Task: estimate the r2SCAN+SOC + Boltzmann transport with a constant relaxation time result for BaMgGe (P4/nmm) (relaxed using the r2SCAN functional) (remark: the same calculation in r2SCAN missed its lab check on Hall coefficients for a constant mean free path; its Fermi surface is small, so slight doping could change this greatly; the mean Hall coefficient's sign depends on the scattering that is assumed; so anisotropic that a polycrystal's value can lie far from the mean).
Answer: initial slope dρ_H/dB of the ordinary Hall resistivity for B ∥ a at 295 K (negative if electron-like) -40.9 ×10⁻¹⁰ m³/C, normal Hall coefficient at 295 K in a weak magnetic field parallel to c (negative for n-type conduction) -25.5 ×10⁻¹⁰ m³/C and directional mean of the ordinary Hall coefficient for ω_cτ ≪ 1 at 295 K (R_H < 0 for electrons) -35.8 ×10⁻¹⁰ m³/C

Q: What does HSE06 ΔSCF on r2SCAN+rVV10 geometries give for a C atom (in C3H9Si; bonded to 3 H and Si; one of 3 alike) of the adsorbed product of the step S-H* + SiMe3(NMe2) → S-SiMe3* + HNMe2 on zinc-blende ZnS(110), with one H2S for each top Zn, a third of them split into SH and H (coverage 0.82 per nm²) (remark: not checked against measurements; the surface is metastable, as it has a lower form; the product may have lower forms)?
A: The C 1s CLS (reference: C bonded to 3 H and 1 Si in gaseous TMSDMA) is -0.51 eV.

Task: estimate the transition-state theory on PBE0-D3(BJ) with Lindemann falloff result for the gas-phase reaction Rh(acac)(cod) → Rh(CH3)(cod) + CH3C(O)CHCO (acac: acetylacetonate, cod: 1,5-cyclooctadiene) (remark: the same calculation in ωB97M-V missed its lab check on main-group rates; the saddle lies below the separated products; a bond opens before this saddle, over an unknown barrier).
Answer: log₁₀ k_ub (s⁻¹), upper bound at T = 300 °C and p(N2) = 100 Pa -6.2

Task: estimate the r2SCAN on r2SCAN+rVV10 geometries result for a surface Ru atom (bonded to 9 Ru, and to C of the adsorbate; 0.1 Å above the adsorbate-free surface's top heavy atom; one of 2 alike) beside reacted RuCpEt(CO)2 (split into C8H10ORu (on Ru) and CO (on Ru)) on clean (0001) surface of ruthenium (adsorbed at a surface density of 0.99 × 10¹⁴ per cm²) (remark: other products may be lower).
Answer: Ru Bader charge (ground state) 0.08 e and Ru Bader charge (core-hole state, incl. hole charge) -0.22 e